Calculated properties

Crystal, Symmetry, Case, Method, Spin population summed over all Cu atoms [electrons], Spin population summed over all Hf atoms [electrons], Spin population summed over all Mg atoms [electrons], Spin population summed over all O atoms [electrons]
monoclinic HfO2, "P2_1/c, monoclinic", "Cu interstitial next to a Mg-for-Hf substitution, +2 charge state, S = 1/2, symmetry close to C1", PBEsol on HSE06 geometries, 0.01, -0.03, 0.00, 1.02